First-principles data

crystal	case	functional	remark	harm. freq. [1/cm]
amorphous SiO<sub>2</sub> surface model (OH coverage = 4.1 nm⁻²)	loss peak (mostly the antisymmetric Si-H stretch of SiH3 bonded to O) in the infrared difference spectrum (after less before, reacting groups only, field normal to the surface, 20 cm-1 line width) of the step O-H* + O-SiH3* → (O)2SiH2* + H2 (earlier: SiH3(NiPr2) binds at O-H and loses NiPr2 as HNiPr2), cell area 1.5 nm²	r2SCAN+rVV10	such values missed their lab check in r2SCAN+rVV10; one small patch, and a learned potential made the glass; the product may have lower forms	2258